DFT results

We ran PET-OMat-S (machine-learned potential) on V_Ta^{0} in a sheet of TaS2 (supercell size: 36 atoms, chemical potential limit: S-rich) and found that its energy of formation is 2.18 eV. When V_C^{0} (6-fold site) in rhombohedral Al4C3 (supercell size: 49 atoms, chemical potential limit: C-rich) is calculated with DFT (PBE), the energy of formation is 2.98 eV. We ran r²SCAN+D3(BJ)-ATM on V_O^{0} (site 2 of 6) in orthorhombic Mg2BiSb3O12 (No. 35) (36-atom supercell, referenced to the pure elements) and found that its energy of formation is 4.08 eV. When Ti_i^{0} in orthorhombic HfTiZr2O8 (No. 21) (36-atom supercell, referenced to the pure elements) is calculated with DFT (r2SCAN) (remark: doubtful: it includes the strain energy of another functional's geometry), the energy of formation is 1.49 eV. When V_S^{0} (site 2 of 3) in 6H-ZnS (supercell size: 36 atoms, chemical potential limit: Zn-rich) is calculated with DFT (PBE), the energy of formation is 1.93 eV. When a neutral Ni interstitial in NiS (P-3m1) (36-atom cell, Ni-rich) is calculated with DFT-LDA (remark: doubtful: it includes the strain energy of another functional's geometry), the energy of formation is 0.54 eV. When V_Ge^{0} (site 2 of 2) in tetragonal HfZrGe2O8 (No. 82) (24-atom supercell, referenced to the pure elements) is calculated with MACE-MPA-0 (machine-learned potential), the energy of formation is 10.40 eV. We ran SCAN on Al_i^{0} in wurtzite AlN (supercell size: 48 atoms, chemical potential limit: Al-rich) (remark: doubtful: it includes the strain energy of another functional's geometry) and found that its energy of formation is 9.98 eV. We ran BLYP on V_Fe^{0} in L12 Pt3Fe (supercell size: 32 atoms, chemical potential limit: Fe-rich) (remark: doubtful: it includes the strain energy of another functional's geometry) and found that its energy of formation is -0.33 eV. We ran DFT-LDA on V_O^{0} (site 4 of 5) in orthorhombic LaP3O9 (No. 20) (26-atom supercell, referenced to the pure elements) (remark: doubtful: it includes the strain energy of another functional's geometry) and found that its energy of formation is 4.76 eV. When a neutral Mo vacancy (next to 6 Se) in a sheet of Mo4Se7S (36-atom cell, from the pure elements) is calculated with DFT (PBEsol), the energy of formation is 6.28 eV. When V_Cu^{0} in chalcopyrite CuGaS2 (No. 122) (32-atom supercell, referenced to the pure elements) is calculated with DFT (PBEsol), the energy of formation is 0.87 eV. When V_Si^{0} (next to 2 Co and 2 Ni) in orthorhombic Co3NiSi8 (No. 65) (24-atom supercell, referenced to the pure elements) is calculated with DFT (PBEsol), the energy of formation is 2.69 eV. When Ge_Sc^{0} in trigonal Sc2Ge2Te5 (No. 164) (36-atom supercell, referenced to the pure elements) is calculated with SevenNet-l3i5 (machine-learned potential) (remark: doubtful: it includes the strain energy of another functional's geometry), the energy of formation is 2.59 eV. We ran PET-OMat-S (machine-learned potential) on V_Pt^{0} in tetragonal Fe6CoPt (No. 123) (32-atom supercell, referenced to the pure elements) and found that its energy of formation is 2.31 eV. We ran DFT (PBE) on V_S^{0} (site 3 of 5) in monoclinic ordered Hg0.4Zn0.6S (No. 8) (30-atom supercell, referenced to the pure elements) (remark: doubtful: it includes the strain energy of another functional's geometry) and found that its energy of formation is 3.35 eV. We ran DFT (PBEsol) on V_Si^{0} (site 1 of 3) in open-framework Si (Si24) (60-atom supercell, referenced to the pure elements) and found that its energy of formation is 3.57 eV. We ran DFT (r2SCAN) on W_Mo^{0} in rhombohedral HfZrWMo3 (No. 160) (24-atom supercell, referenced to the pure elements) (remark: doubtful: it includes the strain energy of another functional's geometry) and found that its energy of formation is 0.03 eV. When Ag_i^{0} in rhombohedral AgBiS2 (No. 166) (28-atom supercell, referenced to the pure elements) is calculated with DFT (PBE) (remark: doubtful: it includes the strain energy of another functional's geometry), the energy of formation is 2.51 eV. We ran PBE+D3(BJ) on V_Ga^{0} in trigonal ordered In0.75Ga0.25Se (No. 156) (32-atom supercell, referenced to the pure elements) and found that its energy of formation is 2.09 eV. We ran DFT (PBE) on a neutral C interstitial in Zr3O (P6322) (24-atom cell, O-rich) and found that its energy of formation is -1.71 eV. We ran DFT (PBE) on Cd_As^{0} in tetragonal Pt5CdAs (No. 123) (28-atom supercell, referenced to the pure elements) (remark: doubtful) and found that its energy of formation is 2.25 eV. When V_Sc^{0} in trigonal ordered Sc0.5Al0.5N (No. 156) (36-atom supercell, referenced to the pure elements) is calculated with DFT (PBE), the energy of formation is 9.57 eV. When V_Ba^{0} (site 2 of 4) in hexagonal Ba3SSe2 (No. 187) (36-atom supercell, referenced to the pure elements) is calculated with RPBE (remark: doubtful: it includes the strain energy of another functional's geometry), the energy of formation is 6.10 eV.